Computed values

According to r2SCAN+rVV10, an Al atom (in AlBr2; bonded to 2 Br, and to 3 N of the surface) of the adsorbed product of the step N-H* + AlBr3 → N-AlBr2* + HBr on AlN(10-10), with one NH2 on each top Al and one H on each top N (coverage 1.08 per nm²) (remark: the product may have lower forms) has a shortest bond length Al-Br of 2.39 Å, a longest bond length Al-Br of 2.40 Å, a shortest bond length Al-N (to the surface) of 1.94 Å, a longest bond length Al-N (to the surface) of 2.13 Å and a height above the adsorbate-free surface's top heavy atom of 0.2 Å.